With r²SCAN shifted to the HSE06 gap, we obtain for TaIn2BiO8 (space group Cmmm) a calculated absorption edge offset above E_g of 0.58 eV, a direct absorption edge (α = 10 μm⁻¹) of 3.08 eV, a direct optical absorption coefficient α at λ = 589 nm of 0.068 per μm and an ideal PCE at 0.5 μm absorber thickness (direct transitions only) of 12.5 %.
With r²SCAN+U shifted to the HSE06 gap, we obtain for VInFeF6 (space group C2) a refractive index extrapolated to infinite wavelength of 1.63, an electronic contribution to the dielectric constant of 2.67, a n(589 nm) of 1.67, a birefringence Δn at long wavelengths of 0.038, a birefringence at 589 nm of 0.052 and a direct absorption edge (α = 1 μm⁻¹) of 2.85 eV.
With DFT-r2SCAN, we obtain for RhHf6Se2 (space group P-62m) a calculated bandgap of 0.00 eV.
Calculations on Nb14TaHf (space group Cmmm) with DFT-r2SCAN yield a L* value of 77, an a* of 3, a b* coordinate in CIELAB colour space of -2 and a chroma (C*_ab) of 3.
Calculations on YbSr3I8 (space group Cm) with r²SCAN+rVV10 yield an energy above hull (E_hull) of 39 meV atom⁻¹, a cohesive energy of the solid of 3.50 eV atom⁻¹, a crystal density of 4.84 g/cc and an E_form (SOC) of -1.827 eV atom⁻¹.
Calculations on ZrGa3Cl7 (space group Cm) with r²SCAN+rVV10 yield a hole effective mass along [001] of 0.59 m0, a hole mass along the b-axis of 1.8 m0 and an effective hole mass m_h along the reciprocal axis a* of 8.6 m0.
With r²SCAN with spin–orbit coupling, we obtain for AlGa2InSe6 (space group C2/c) a spin splitting of the valence band of 0.00 meV, a spin-splitting parameter α of the valence band of 0.00 eV Å, a spin-orbit-induced spin splitting in the conduction band of 0.00 meV and a conduction-band spin-splitting coefficient α of 0.00 eV Å.
With DFT-r2SCAN, we obtain for GaCrMoC (space group P-6m2) an absolute value of eQV_zz/h at the chromium nucleus of 7.24 MHz, a Cr NQR frequency ν_NQR (highest line) of 3.62 MHz, a principal EFG component V_zz at the C site of 0.07 ×10²¹ V/m² and a η of the EFG at C of 0.00.
Calculations on MoO2(HPO4)·H2O (space group P2_1/m) with r²SCAN+rVV10 shifted to the HSE06 gap yield a b-axis refractive index at 589 nm of 1.75, a refractive index n at 589 nm for polarisation normal to (100) of 1.79 and a n (E ∥ c, λ = 589 nm) of 1.90.
With r²SCAN+rVV10, we obtain for In4CdAs4Se (space group R3m) a stiffness coefficient c11 of 99.2 GPa, a stiffness coefficient c12 of 41.2 GPa, a stiffness coefficient c13 of 35.3 GPa, a stiffness coefficient c33 of 106 GPa, a stiffness coefficient c44 of 21.5 GPa and a stiffness coefficient c14 of -8.6 GPa.
With DFT-r2SCAN, we obtain for SrSO4 (space group Cmcm) a rate of change of the band gap with pressure of 88.3 meV/GPa, a calculated V(dE_g/dV) of -5.06 eV, a calculated direct band gap deformation potential ∂E_g,dir/∂ln V of -5.25 eV and an inverse volume compressibility of 57.3 GPa. Experiment gives SrSO4 (celestite, Pnma) a bulk modulus of 81.9 GPa.
Calculations on Au2PdMg (space group I-4m2) with DFT-r2SCAN yield a maximum ρλ over the transport axes of 16.3 ×10⁻¹⁶ Ω m².